Simulation summary

Crystal, Symmetry, Functional, Result
C₂₈H₂₆N₄O₁₀S₂, "P1̄, triclinic", r2SCAN+rVV10, H–O nearest-neighbor distance 0.97 Å; C–H nearest-neighbor distance 1.08 Å; C–O nearest-neighbor distance 1.23 Å; C–N nearest-neighbor distance 1.32 Å; nearest-neighbour spacing d(C–C) 1.37 Å; C–S nearest-neighbor distance 1.72 Å
CoAl₅, "Pmma, orthorhombic", r²SCAN, Co–Al nearest-neighbor distance 2.34 Å
CsKCaF₄, "I4mm, tetragonal", r²SCAN, Ca–F nearest-neighbor distance 2.20 Å; Cs–F nearest-neighbor distance 2.75 Å; K–F nearest-neighbor distance 2.80 Å
Ca₂IrAgC, "P4/mmm, tetragonal", r²SCAN, Ir–C nearest-neighbor distance 1.91 Å; Ca–C nearest-neighbor distance 2.57 Å; Ca–Ag nearest-neighbor distance 3.20 Å
Sr3Pd4Si2, C2/m, r²SCAN, Pd–Si nearest-neighbor distance 2.49 Å; Sr–Pd nearest-neighbor distance 3.13 Å
La2Mg15Zn2, R-3m, r²SCAN, nearest-neighbour spacing d(Zn–Zn) 2.79 Å; nearest-neighbour spacing d(Mg–Mg) 2.94 Å; La–Zn nearest-neighbor distance 3.52 Å
Rb₂Al(IO₃)₆, "R3̄, rhombohedral", r²SCAN, I–O nearest-neighbor distance 1.80 Å; Al–O nearest-neighbor distance 1.90 Å; Rb–O nearest-neighbor distance 2.96 Å
Ti₃Pt₂Zn, "Pmma, orthorhombic", r²SCAN, Ti–Pt nearest-neighbor distance 2.71 Å; nearest-neighbour spacing d(Ti–Ti) 2.71 Å; Ti–Zn nearest-neighbor distance 2.76 Å
Cu₂GeF₆, "P4₂/mnm, tetragonal", r²SCAN, Ge–F nearest-neighbor distance 1.80 Å; Cu–F nearest-neighbor distance 2.17 Å
LiCeZr2N4, Cmcm, r²SCAN, Li–N nearest-neighbor distance 1.90 Å; Zr–N nearest-neighbor distance 2.15 Å; Ce–N nearest-neighbor distance 2.42 Å
Ba₃Br₂F₄, "I4/mmm, tetragonal", r²SCAN, Ba–F nearest-neighbor distance 2.68 Å; Ba–Br nearest-neighbor distance 3.38 Å
BaOs2Si2, Fddd, r²SCAN, Os–Si nearest-neighbor distance 2.35 Å; Ba–Si nearest-neighbor distance 3.36 Å